First-principles data

VN (vanadium nitride) (P-6m2, no. 187), Ni in solid solution, chemical potentials bounded by the elemental phases or spontaneous vacancy formation, competing compounds not considered by r²SCAN (remark: not checked against measurements) → equilibrium activation energy of diffusion as an interstitial, from its most stable site (V-rich) 6.18 eV, equilibrium activation energy of diffusion as an interstitial, from its most stable site (N-rich) 8.89 eV